First-principles data

technetium iron germanide TcFe₆Ge in Cmmm; DFT-r2SCAN; density 8.45 g/cm³; energy above competing phases 119 meV/atom; cohesive energy 4.71 eV/atom; states at Fermi level 0.72 per eV per atom
xenotime-type lutetium orthophosphate; DFT-r2SCAN; density 6.49 g/cm³; energy above competing phases -180 meV/atom; cohesive energy 6.41 eV/atom; vs observed: density 6.5 g/cm³ (single crystal, Ce-activated)